Calculated properties

1. initially bare Ge(100), with buckled dimers (p(2×2)), then modified (added O: 1.6 per nm²), recoil ejection of O from the surface, kick along the outward normal to the O atom, which has 2 O-Ge bonds to the surface and lies 0.10 Å below the highest atom, 1.28 nm² cell at 0 K, one trajectory after a recoil of 7.325 eV: r2SCAN molecular dynamics largest force drawing O back toward the surface 4.98 eV/Å, outward normal displacement of O at peak force 0.80 Å, trajectory angle to the surface normal upon detachment of the oxygen 33 °, parallel kinetic energy E_∥ of O on clearing the surface 0.33 eV, lattice kinetic energy as the departing O atom clears the slab 0.33 eV, largest slab-atom displacement at the moment the ejected O comes clear 0.40 Å